DFT results

When monoclinic Cu5S2Cl3 (C2, No. 5) (wavelength: 555, thickness: 200) is calculated with PBEsol, for the best-conducting or the mean polarisation, the ħω_p of the lowest plasmon (most conductive polarisation or polarisation average) is 1.68 eV.
We ran DFT-r2SCAN on tetragonal KNbSi2O7 (P4bm, No. 100) and found that its bulk modulus B_0 is 108 GPa.